Q: What does GGA-PBEsol give for ZnTiF₆ (P1̄, #2)?
A: The E_f is -3.01 eV per atom.

Task: estimate the r²SCAN result for CsClF (I4/mmm, #139).
Answer: lowest zone-centre optic mode frequency (negative when imaginary) 34.04 1/cm, one-third of the trace of the high-frequency dielectric tensor 2.629, n_avg (long-wavelength limit, mean over directions) 1.621 and linear birefringence (e-ray index minus o-ray index) 0.400

Q: What does GGA-PBEsol give for PdIn2 (I4/mcm) (-1.6% biaxial strain in the (100) plane) (remark: without LO-TO splitting)?
A: The ω_max(Γ) is 222 1/cm.

Task: estimate the r²SCAN result for chalcopyrite CuGaSe₂ (I4̄2d, #122) (+0.75% biaxial strain in the (110) plane).
Answer: strain-induced change in total energy 1.009 meV per atom and average in-plane stress (tensile positive) 0.982 GPa